{"compound": "Sr5Ti3Si16N28", "space_group": "P-43m", "method": "r2SCAN meta-GGA", "formation energy from the elements [eV/atom]": -1.31}